PdAu<sub>2</sub>In intermetallic in P4/mmm
functional: PET-OMAD-S (machine-learned potential)
bulk modulus: 146 GPa

Ag<sub>2</sub>AuTlTiS<sub>4</sub> in P-42m
functional: PET-OMat-S (machine-learned potential)
bulk modulus: 38 GPa

CaYS<sub>2</sub> (calcium yttrium sulfide) in P4/mmm
functional: DFT-LDA
bulk modulus: 90 GPa

InGaB<sub>2</sub>P<sub>4</sub> in Amm2
functional: GGA-PBEsol
bulk modulus: 107 GPa

Sn<sub>2</sub>Sc<sub>2</sub>Se<sub>5</sub> (tin scandium selenide) in P-3m1
functional: rVV10
bulk modulus: 40 GPa

Rb<sub>2</sub>CdCl<sub>2</sub>Br<sub>2</sub> in I4/mmm
functional: HSE
bulk modulus: 18 GPa

InAlBP<sub>3</sub> in Pmn2<sub>1</sub>
functional: GGA-PBEsol
bulk modulus: 91 GPa

K2MgGeS4 in I-42m
functional: GGA-PBEsol
bulk modulus: 28 GPa

Zn<sub>2</sub>SnS<sub>2</sub>Se in P3m1
functional: r²SCAN
remark: doubtful: the cell is unstable against strain in DFT
bulk modulus: 26 GPa

BaSrB<sub>2</sub>O<sub>5</sub> in P1
functional: GGA-PBEsol
bulk modulus: 70 GPa

K5PS in P4/mmm
functional: GGA-PBEsol
bulk modulus: 19 GPa

In<sub>4</sub>GaAs<sub>4</sub>Sb in R3m
functional: SevenNet-l3i5 (machine-learned potential)
bulk modulus: 46 GPa